DFT results

1. TaMo2O6 in P42/mnm: r2SCAN meta-GGA maximum local moment m_max 1.00 μB, net magnetization 0.00 T, energy of the lowest non-ferromagnetic order relative to the ferromagnetic state -86 meV per magnetic atom
2. LiSr2SbTe in P63/mmc: r2SCAN+rVV10 shear modulus 27 GPa, Young's modulus 65 GPa
3. NaSi3BO8 in P2_1: r2SCAN+rVV10 crystal density 2.67 g/cm^3, decomposition energy (negative if stable) 28 meV atom⁻¹, atomization energy per atom 6.31 eV atom⁻¹; vs experiment: NaSi3BO8 (reedmergnerite, P-1): density = 2.77 g/cm³ (calculated from unit cell, X-ray)
4. L21 Ni2MnIn, (221) face: r2SCAN meta-GGA γ_surf 1.67 J/m^2